First-principles data

Formula	Symmetry	System	Theory	Length of the most stretched Ti–Al bond at 12.5% tensile strain [Å]	Length of the most stretched Ti–Al bond at 15% tensile strain [Å]	Length of the most stretched Ti–Al bond at 17.5% tensile strain [Å]
TiAl	P4/mmm	L10 structure, in tension along [001], other stresses relaxed	r2SCAN	2.985	3.018	3.054